Computed values

Compound & Case & Functional & Remark & Segregation energy from the same defect in bulk MoSi2 (negative if bound) [eV] \\
\hline
diffusion of the interstitial O along the coincidence interface of tetragonal MoSi2(110) with Ru(0001) & 7:19 surface unit cells, twist angle 4.2°, in-plane strain in Ru of 1.6% and 1.3% & RPBE & the same calculation in r2SCAN missed its lab check; an idealized interface & -1.53 \\
diffusion of the pair of substitutional S and a vacancy on Si sites along the coincidence interface of tetragonal MoSi2(110) with Ti-terminated TiN(111) & 4:9 heterointerface supercell, azimuthal angle 0.1°, misfit strain of 0.9% and 0.6% accommodated in TiN & DFT (r2SCAN) & this method missed its lab check; an idealized interface & -1.94 \\
diffusion of the pair of substitutional Al and a vacancy on Si sites along the (211) twin boundary in C11b MoSi2 & - & DFT (PBEsol) & not checked against measurements & -1.36 \\
diffusion of the interstitial O along the coincidence interface of tetragonal MoSi2(110) with two sheets of graphene & 4:13 interface supercell, layers twisted by 13.9°, graphene lattice strained 2.1% and 1.8% & rev-vdW-DF2 & the same calculation in r2SCAN missed its lab check; an idealized interface & -3.86 \\